Computed values

NaSrNbVO6 in I4122, (101) surface / r2SCAN / γ_surf 0.98 J m-2